Calculated properties

GGA-PBEsol gives Ta3Mo [Fm-3m] a ρ of 15.62 g/cm^3, an average nearest-neighbor distance of 2.804 Å, a unit-cell edge length a of 6.476 Å, an average distance between Mo and its 8 nearest neighbours of 2.804 Å and an average distance between Ta and its 8 nearest neighbours of 2.804 Å.